First-principles data

compound	space group	system	method	result
ordered MoS0.5Se1.5	P-6m2	+0.75% biaxial strain in the (0001) plane	PBE+D3(BJ)	lattice constant a 3.269 Å; lattice constant c 25.06 Å; density 6.599 g/cm³; mean distance to the nearest neighbour 2.492 Å; shortest distance from Se to its first shell of neighbours 2.526 Å; longest distance from Se to its first shell of neighbours 2.534 Å
Ruddlesden-Popper Ba3Zr2S7	I4/mmm	-	r2SCAN+D3(BJ)-ATM	mean electron mass 0.28 electron masses